When ordered HfSi₀.₅Ge₀.₅Te₄ (Cm, no. 8) is calculated with LDA (remark: doubtful: it includes the strain energy of another functional's geometry), the energy relative to the composition-weighted average of HfGeTe₄ and HfSiTe₄ in their Cmc21 forms is 0.596 meV/atom.